{"formula": "amorphous indium gallium zinc oxide with an atomic ratio of In:Ga:Zn = 1:2:1", "case": "O atom (bonded to 1 In and 2 Ga; 3.81 Å from the defect) at interstitial H (charge +1; as a hydroxyl; nearest metals Zn at 2.4 Å, Ga at 2.4 Å, In at 2.4 Å, Ga at 2.8 Å and In at 2.8 Å)", "xc": "r2SCAN", "remark": "not checked against measurements; a learned potential made the glass; without the cell's charged background, about 0.2 eV higher per unit of positive charge; with the core hole its sign may differ", "O 1s binding energy shift without final-state effects, relative to the O average in the defect-free film [eV]": 0.38, "initial-state O 1s core-level binding energy shift relative to the same atom in the defect-free structure [eV]": 0.05}
{"formula": "extra H atom at an interstitial site near the amorphous HfO₂/amorphous In₂O₃ interface", "case": "2.1 Å into the amorphous In2O3 from interface 2, bonded to 1 O at charge +1, bonded to 1 In at charge -1", "xc": "HISS", "remark": "one site in one model; one charge is only metastable; includes a wider rearrangement of the stack; not converged with the cell's size; its depth differs with its charge; the same calculation in HSE06 missed its lab check", "+1/-1 CTL referenced to the VBM of amorphous In₂O₃ [eV]": 4.20}
{"formula": "bare WC(0001), ending in W", "case": "(dimethylamino)trimethylsilane adsorbed, 0.88 nm² cell", "xc": "r2SCAN+rVV10", "remark": "not checked against measurements; a lower, reacted state exists", "adsorption energy for molecular (undissociated) adsorption, negative if favourable [eV]": -1.31}
{"formula": "the gas-phase dissociative electron attachment e⁻ + FeCpH(CO) → FeCp(CO) + H⁻", "xc": "PBE0-D3(BJ)//ωB97X-D3(BJ)", "remark": "not checked against measurements", "thermodynamic threshold (T = 0 K) [eV]": 1.51}
{"formula": "p(2×2) asymmetric-dimer reconstruction of clean Si(100)", "case": "C atom (bonded to H and 2 C; one of 3 alike) of intact adsorbed pyridine, coverage 0.85 per nm²", "xc": "r2SCAN on r2SCAN+rVV10 geometries", "remark": "less sure, as electrons probably drifted into a level that the hole pulls down", "net Bader charge of the core-ionized carbon atom, core-hole charge included [e]": -1.23, "increase in the adsorbate's Bader electron population with the core hole (an overestimate of the charge transfer)": 0.47}
{"formula": "amorphous Ga2O3", "case": "O atom (neighbours Ga at 1.85 Å (which has 4 O), Ga at 1.95 Å (6 O), Ga at 2.00 Å (6 O)), defect-free, quenched sample 2, 1 eV broadening, energy scale calibrated to ZnO's measured peak", "xc": "r2SCAN with half a core hole", "remark": "such values missed their lab check; a learned potential made the glass", "oxygen K-edge XAS onset (0.25 Mb cross-section threshold) [eV]": 532.87, "center of mass of the O K-edge XAS spectrum between 528 and 548 eV [eV]": 539.17, "photon energy of the 1st of 3 absorption maxima at the oxygen K edge [eV]": 534.7, "absorption peak position E_peak at the O K edge (peak 2 of 3) [eV]": 537.3, "hν at O K-edge XAS peak 3 of 3 [eV]": 539.2}
{"formula": "amorphous InGaZnO4 with 6.9 OH per nm²", "case": "In atom (in C5H8InO3; bonded to 3 O, and to 2 O of the surface) of the adsorbed product of the step O-In(acac)2* + H2O → O-In(OH)(acac)* + Hacac (earlier: In(acac)3 binds at O-H and loses acac as Hacac), coverage 0.86 per nm²", "xc": "PBEsol ΔSCF on r2SCAN+rVV10 geometries", "remark": "its lab check passed, but had no case like this; one small patch, and a learned potential made the glass; the surface is metastable, as it has a lower form; its calibration, in a metal, may not carry over; the product may have lower forms", "BE(In 3d5/2) relative to E_vac of the surface prior to adsorption (single-line experimental calibration) [eV]": 449.51}
{"formula": "single H₂S molecule on pristine free-standing 2D SiO₂ (hexagonal bilayer)", "case": "at the transition state for passing through", "xc": "r2SCAN+rVV10", "theoretical band gap at Γ for a periodic sheet of 84 atoms [eV]": 4.42}
{"formula": "gas-phase dissociative ionization e⁻ + Nb(O)Me2 → Nb(O)Me + CH3⁺ + 2 e⁻", "xc": "PBE0-D3(BJ)//ωB97X-D3(BJ)", "remark": "not checked against measurements", "thermodynamic threshold (T = 0 K) [eV]": 12.90}
{"formula": "amorphous indium gallium zinc oxide with an atomic ratio of In:Ga:Zn = 5:1:3", "case": "O atom (of a hydroxyl; neighbours In at 2.16 Å (which has 6 O), In at 2.17 Å (6 O), In at 2.38 Å (5 O); H at 1.003 Å; 1.0 Å from the defect) at interstitial H (charge +1; as a hydroxyl; nearest metals Zn at 2.4 Å, In at 2.7 Å, In at 2.9 Å, In at 2.9 Å and In at 2.9 Å)", "xc": "r2SCAN with a full core hole", "remark": "such values missed their lab check; a learned potential made the glass; includes a lasting rearrangement of the glass", "O K-edge absorption onset shift relative to the same atom without the defect [eV]": 1.69, "O K-edge XAS centroid shift vs. the same atom in the defect-free structure [eV]": 1.23}
{"formula": "extra H atom at an interstitial site near the amorphous Al₂O₃/amorphous InGaZn₄O₇ interface", "case": "2.2 Å into the amorphous InGaZn4O7 from interface 1, bonded to 1 O at charge +1, bonded to 2 Ga at charge -1", "xc": "HISS", "remark": "one site in one model; one charge is only metastable; the glass itself may hold the carrier; the same calculation in HSE06 missed its lab check", "+1/-1 CTL referenced to the VBM of amorphous InGaZn₄O₇ [eV]": 4.15}
{"formula": "GaMe3 adsorbed on hydroxylated bixbyite Y2O3(111), with 3.1 bridging OH per nm²", "case": "coverage 0.52 per nm², intact", "xc": "ωB97M-V//r2SCAN+rVV10", "remark": "not checked against measurements", "adsorption energy, defined as E(adsorbate/surface) − E(surface) − E(free adsorbate) [eV]": -2.01}
{"formula": "gas-phase dissociation SnCl2(thf) → SnCl2 + THF", "case": "thf: tetrahydrofuran", "xc": "PBE0-D3(BJ)//ωB97X-D3(BJ)", "remark": "not checked against measurements", "0 K bond dissociation energy [eV]": 0.83}
{"formula": "gas-phase dissociative electron attachment e⁻ + ZrCl4(NCMe) → ZrCl3(NCMe) + Cl⁻", "case": "NCMe: acetonitrile", "xc": "r2SCAN-D4//ωB97X-D3(BJ)", "remark": "not checked against measurements", "thermodynamic threshold (T = 0 K) [eV]": 1.08}
{"formula": "TiSi₂", "sg": "Fddd, no. 70", "case": "lithium at the silicon position (Li_Si)", "xc": "PBEsol on r2SCAN geometries", "remark": "not checked against measurements", "defect formation energy of dissolved Li, chemical potentials fixed by bulk Li and bulk Si [eV]": 1.84}
{"formula": "W(110) with 3.5 F/nm² on the terrace", "case": "etch step *WO2F + *F → WO2F2(g) (the W is an adatom, and takes F from the terrace), 1.13 nm² cell", "xc": "transition-state theory on rev-vdW-DF2//r2SCAN+rVV10", "remark": "not checked against measurements; other bonds change too; the products lie above the transition state; the saddle may be that of another motion", "log10 k for crossing the barrier at 25 °C (k in s⁻¹)": 10.9, "log10 k for crossing the barrier at 250 °C (k in s⁻¹)": 11.7, "log10 k for crossing the barrier at 600 °C (k in s⁻¹)": 12.1}
{"formula": "sublimation Cu2(iPr-guan)2(s) → Cu2(iPr-guan)2(g)", "case": "molecular crystal, space group C2221, 2 formula units per primitive cell", "xc": "rev-vdW-DF2", "remark": "this method missed its lab check on differences between like compounds", "zero-point contribution to ΔH_sub [kJ mol⁻¹]": -2.6}
{"formula": "gas-phase dissociative electron attachment e⁻ + PHMe → PMe + H⁻", "xc": "CCSD(T)//ωB97X-D3(BJ)", "remark": "not checked against measurements", "thermodynamic threshold (T = 0 K) [eV]": 2.44}
{"formula": "amorphous indium gallium zinc oxide with an atomic ratio of In:Ga:Zn = 3:2:1", "case": "O atom (neighbours Ga at 1.97 Å (which has 5 O), Zn at 2.01 Å (4 O), In at 2.06 Å (5 O), In at 2.27 Å (6 O); 3.12 Å from the defect) at interstitial H (charge -1; as H on metal; nearest metals Ga at 1.8 Å, In at 2.0 Å, Zn at 2.4 Å, In at 2.5 Å and Ga at 2.8 Å)", "xc": "r2SCAN ΔSCF", "remark": "not checked against measurements; a learned potential made the glass; usually not the lowest form at this charge; includes a lasting rearrangement of the glass; without the cell's charged background, about 0.2 eV higher per unit of positive charge", "O 1s binding energy relative to the average for oxygen in the defect-free film [eV]": 0.75}
{"formula": "gaseous RhCp(CO)(CNMe)", "case": "name: carbonyl(cyclopentadienyl)(methyl isocyanide)rhodium", "xc": "ωB97M-V without VV10//ωB97X-D3(BJ)", "μ [D]": 4.37}
{"formula": "one Bi interstitial in organosilicate glass (SiCOH) with one CH3 per Si", "case": "charge +2, mean over cells' lowest sites", "xc": "r2SCAN", "remark": "the glass is a bond-switching model", "Bader effective charge of Bi, positive for electron loss [e]": 1.47, "total magnetization [Bohr magnetons]": 1}
{"formula": "CCHN/NiAl(110) with mixed Al/Ni termination", "xc": "RPBE//rev-vdW-DF2", "remark": "the same calculation in rev-vdW-DF2 missed its lab check", "formation energy taking CH₄(g), NH₃(g) and H₂(g) as reference states [eV]": 4.73}
{"formula": "O(2×2)/Ru(0001) surface with hcp-site O at 1/4 ML coverage", "case": "Cl atom (bonded to Hf, and to 2 Ru of the surface) of intact adsorbed HfCl4, coverage 0.99 per nm²", "xc": "RPBE ΔSCF on r2SCAN+rVV10 geometries", "remark": "not checked against measurements", "Cl 2p3/2 CLS vs. Hf-bonded Cl in gas-phase HfCl₄ (WF of the adsorbate-free surface added) [eV]": -2.20}
{"formula": "Re₂Al", "sg": "I4/mmm, no. 139", "case": "Re randomly substituted for Al, 6.2 per 100 lattice sites, or 19% of the Al sites, atoms at rest, averaged over directions", "xc": "PBEsol + Kubo-Greenwood", "remark": "not checked against measurements", "ρ_res [uOhm cm]": 126, "specific residual resistivity of the defects ρ0/c [μΩ cm per % of sites]": 20}